Calculated properties

[rev-vdW-DF2] HfSe2I2 (P-1): hole conductivity effective mass (directional harmonic mean) = 0.903 m_0
[HSE06] AlGaIn2Te4 (I-42m): ΔE_f = -0.4 eV atom⁻¹
[MS-PBEl] Ag2YSi2 (I4/mmm), N_i⁰ center, 25-atom simulation cell, with respect to the elemental phases (remark: doubtful: it includes the strain energy of another functional's geometry): formation enthalpy = 0.9 eV
[r2SCAN] Nb5VCoRh (Pmm2): incompressibility = 208 GPa